First-principles data

r2SCAN predicts that Cu segregant at the Ti-terminated Al(111)/TiN(111) coincidence interface (interfacial solute density of one atom per 0.90 nm², 13:12 surface cells in coincidence at 16.1°, TiN side strained by -1.7% and -1.7%) (remark: not checked against measurements; an idealized interface, with no sites tried inside the TiN; the fracture surfaces are metastable; a lower, rearranged form isn't counted; the conductor would break within itself first) has a surface segregation energy, substitutional solute in bulk Al to the Al fracture surface, negative if bound of -0.05 eV.